{"formula": "Ti2NbCAs2", "sg": "P3m1", "xc": "LDA (VWN)", "density of states within about 0.2 eV of the Fermi level [states/eV per atom]": 0.658}
{"formula": "hexagonal Rb3Ag3Bi2", "sg": "P-6m2", "xc": "PET-OMAD-S (machine-learned potential)", "elastic constant C11 [GPa]": -45.28, "elastic constant C12 [GPa]": 108.4, "elastic constant C13 [GPa]": 9.95, "elastic constant C33 [GPa]": 17.09, "elastic constant C44 [GPa]": -5.01}